When Li2Ca [Fd-3m, cubic] is calculated with r2SCAN, the magnetic moment per atom is 0.00 μ_B/atom.

We ran HSE06 on NaAuO2 [Cmcm] and found that its calculated E_g is 2.77 eV.

When NaNbF6 [Fm-3m] is calculated with r2SCAN, the cell volume per atom is 18.2 Å3/atom.

We ran r2SCAN+D3 on KZr3I6 [P-1, triclinic] (spin-unpolarized) and found that its formation energy is -1.07 eV/atom.

When LiYbAs [P6_3/mmc, hexagonal] is calculated with PBE, the ρ_calc is 7.06 g cm⁻³, the energy relative to competing phases is 24 meV atom⁻¹, the cohesive energy per atom is 3.09 eV/atom and the density of states at the Fermi level is 0.33 per eV per atom.

We ran rev-vdW-DF2 on Ti2NCl2 MXene and found that its magnetic moment per atom is 0.00 μ_B/atom.

We ran optB86b-vdW on Lu3YTeSe5 [Cm, monoclinic] and found that its formation energy is -1.78 eV/atom.

We ran r2SCAN+U+rVV10 on W2HI2Br3 [Ama2, orthorhombic] and found that its calculated E_g is 3.07 eV.

When NaMn2Br6 [C2] is calculated with r2SCAN, the ρ_calc is 4.31 g cm⁻³, the cohesive energy per atom is 2.87 eV/atom and the density of states at the Fermi level is 0.24 per eV per atom.

When CsRbTlCl3 [I4/mmm, tetragonal] is calculated with r2SCAN, the formation energy is -1.86 eV/atom.

When KMn2O4 [P2_1/m, monoclinic] is calculated with r2SCAN, the magnetic moment per atom is 0.00 μ_B/atom.

When FeF2 [I4_1/amd, tetragonal] is calculated with r2SCAN+U, the ρ_calc is 3.35 g cm⁻³ and the energy relative to competing phases is 224 meV atom⁻¹. In experiments on FeF2 (rutile, P42/mnm), the density is 4.28 g/cm³.

We ran PBEsol+DMFT at 600 K with a fixed double counting, paramagnetic on Y2Ni17 [R-3m] (double counting: fixed, kelvin: 600) and found that its DMFT bandgap E_g in the PM phase is 0.0 eV, its DMFT mass enhancement is 1.8, its Sommerfeld coefficient γ per formula unit from DMFT is 175.7 mJ/(mol K²), its largest long-lived local moment along one axis in paramagnetic DMFT is 0.3 μB and its maximum instantaneous local moment along a single axis (DMFT) is 1.03 μB.

When LiMg(SO4)F [P-1] is calculated with HSE06, the formation energy is -2.32 eV/atom.

We ran HSE06 on Na3NbS4 [P-43m] and found that its calculated direct band gap is 4.03 eV.

When Th3NiRu2 [Cmcm, orthorhombic] is calculated with r2SCAN, the formation energy is -0.52 eV/atom.

We ran r2SCAN on Hf4Nb2N5 [R-3m] and found that its compression modulus is 264 GPa.

We ran r2SCAN on TiFeAl [Ama2, orthorhombic] and found that its cell volume per atom is 14.3 Å3/atom.

We ran PBEsol+DMFT at 600 K, paramagnetic on YPd2O4 [I4_1/a, tetragonal] and found that its DMFT mass enhancement is 1.2, its Sommerfeld coefficient γ per formula unit from DMFT is 3.1 mJ/(mol K²), its maximum instantaneous local moment along a single axis (DMFT) is 1.03 μB, its largest long-lived local moment along one axis in paramagnetic DMFT is 0.1 μB and its DMFT bandgap E_g in the PM phase is 0.0 eV.

When LiCoFeO3 [C2/m, monoclinic] (gap: HSE06, wavelength: 589, thickness: 500) is calculated with r2SCAN+U with independent particles and HSE06's gap, where absorption reaches 1 per μm (remark: by direct transitions alone, 0.61 eV above the indirect gap), the threshold energy hν for an absorption coefficient of 1 per micron is 3.16 eV.

We ran r2SCANh on HgAs2O6 [P-31m] and found that its formation energy is -1.14 eV/atom.

We ran r2SCAN+U on Mn4Al5Cr3O16 [Pm, monoclinic] and found that its ρ_calc is 4.45 g cm⁻³ and its energy relative to competing phases is 37 meV atom⁻¹.

We ran r2SCAN on LiB2N2 [Immm] and found that its magnetic moment per atom is 0.00 μ_B/atom.

We ran r2SCAN on MnRu [Pnma] and found that its cell volume per atom is 13.5 Å3/atom.

We ran r2SCAN on TaCoNi2 [Amm2, orthorhombic] and found that its calculated E_g is 0.00 eV.

We ran PBEsol+DMFT at 600 K with a fixed double counting, paramagnetic on NiPd3Zn [I4mm] (double counting: fixed, kelvin: 600) and found that its DMFT bandgap E_g in the PM phase is 0.0 eV.

When AgBa2InO4 [P4/mmm, tetragonal] is calculated with r2SCAN+rVV10, the ρ_calc is 6.35 g cm⁻³, the energy relative to competing phases is 28 meV atom⁻¹ and the cohesive energy per atom is 4.81 eV/atom.

We ran r2SCAN on HBO2 [P3_1, trigonal] and found that its calculated direct band gap is 8.59 eV.

When CsAgO [I4/mmm, tetragonal] is calculated with r2SCAN, the ρ_calc is 5.23 g cm⁻³ and the cohesive energy per atom is 3.00 eV/atom. When CsAgO (KAgO type, I-4) is measured, the density is 5.26 g/cm³ (X-ray density).

We ran r2SCAN on LuAsTe [Pnma] and found that its formation energy is -1.21 eV/atom.

We ran r2SCAN on Ba2MnWO6 [R-3m, rhombohedral] and found that its cell volume per atom is 14.4 Å3/atom.

We ran r2SCAN on MgIr2Be2 [I4/mmm, tetragonal] and found that its cell volume per atom is 13.6 Å3/atom.